{"compound": "SiC (carborundum)", "space_group": "F-43m", "system": "substitutional Mo on the Si site at the Si-core 90° Shockley partial, Burgers vector 1/6⟨112⟩, line along ⟨110⟩, glide plane (111), core structure: glide set, with the double-period reconstruction, one defect per 12.3 Å of line", "method": "DFT-r2SCAN", "d_min(Mo–X) in bulk, X = any neighboring atom, charge state +1 [Å]": 1.99, "Lowdin charge of Mo, bulk defect in charge state +1 [e]": 1.10, "Hirshfeld moment on the Mo atom in the bulk crystal (q = +1) [μ_B]": 0.74}